Task: estimate the N12 result for Co4MgSn6 (I-42m, No. 121).
Answer: electronic density of states near the Fermi level (within about 0.4 eV) 0.455 states/eV per atom

Q: What does r2SCAN give for the neutral point defect V_{Rh} in PtRhScY (P4mm, No. 99) (32-atom simulation cell)?
A: The electronic density of states near the Fermi level (within about 0.4 eV) is 0.496 states/eV per atom.

Q: What does PBEsol give for a neutral Ge-on-Ir antisite in Rh3IrGe4 (Pm) (32-atom cell)?
A: The electronic density of states near the Fermi level (within about 0.4 eV) is 0.350 states/eV per atom.

Q: What does WC give for the neutral point defect V_{La} in AsCu4LaP2 (P4/nmm, No. 129) (32-atom simulation cell)?
A: The electronic density of states near the Fermi level (within about 0.4 eV) is 0.281 states/eV per atom.

Task: estimate the r2SCAN result for In substituting for Pd (site 1 of 3) in Co4Pd3Ni3 (P3m1) (8.33% In).
Answer: electronic density of states near the Fermi level (within about 0.4 eV) 0.963 states/eV per atom, spin polarization near EF -67.34 %, M_tot per cell 42.5 μ_B and largest single-site spin moment (m_max) 2.120 μ_B

Task: estimate the OFR2 result for Co2Fe6NiPd3 (P4mm, No. 99).
Answer: electronic density of states near the Fermi level (within about 0.4 eV) 0.725 states/eV per atom, spin polarization near EF -58.34 % and largest single-site spin moment (m_max) 3.002 μ_B

Q: What does PBEsol give for the point defect Ni_{Co} (site 5 of 5) in Co9Fe (P-6m2, No. 187) (11.1% Ni-doped)?
A: The electronic density of states near the Fermi level (within about 0.4 eV) is 1.065 states/eV per atom, the spin polarization near EF is -36.67 %, the M_tot per cell is 15.37 μ_B and the largest single-site spin moment (m_max) is 2.270 μ_B.

Q: What does HSE06 give for the neutral point defect V_{S} (next to 2 Nb and 1 Re) in NbReS2Te2 (Imm2, No. 44) (36-atom simulation cell)?
A: The electronic density of states near the Fermi level (within about 0.4 eV) is 0.355 states/eV per atom.

Task: estimate the HISS result for a neutral Ta vacancy in TaMoC2 (P-3m1) (36-atom cell).
Answer: electronic density of states near the Fermi level (within about 0.4 eV) 0.373 states/eV per atom

Task: estimate the r2SCAN result for orthorhombic CoLa2O4 (Cmce, No. 64).
Answer: electronic density of states near the Fermi level (within about 0.4 eV) 0.140 states/eV per atom, spin polarization near EF -52.27 % and largest single-site spin moment (m_max) 2.269 μ_B
As measured, CoLa2O4 (Cmce) has an ordered moment of 2.9 μB (for Co).

Task: estimate the r2SCAN result for CrN7Zr6 (R-3m, No. 166).
Answer: electronic density of states near the Fermi level (within about 0.4 eV) 0.295 states/eV per atom, spin polarization near EF -5.34 % and largest single-site spin moment (m_max) 2.402 μ_B

Task: estimate the r2SCAN result for In5S8 (I-4m2, No. 119).
Answer: electronic density of states near the Fermi level (within about 0.4 eV) 0.713 states/eV per atom